With HSE06, we obtain for the Rb₂WO₄ (201̄) surface in C2/m (top layer Rb, then O, from the bulk band edges) a VBM depth below vacuum of 5.76 eV.

Calculations on the LuCu₂O₄ (211) surface in I4₁/a (top layer LuO₂, then Cu₃O₂, from the bulk band edges) with r2SCAN yield a VBM depth below vacuum of 5.24 eV.